Compound  Space group  Case  Method  Result
Ga2CrSe4  P-3m1, no. 164  -  HSE06 hybrid DFT  magnetic moment 0.56 μB/atom
PtSeTe  P-3m1, no. 164  uniaxial strain ∥ [1-100]: -1.5%  HSE06+D3(BJ)  lowest optical phonon at the zone centre (negative if imaginary) 50.79 cm⁻¹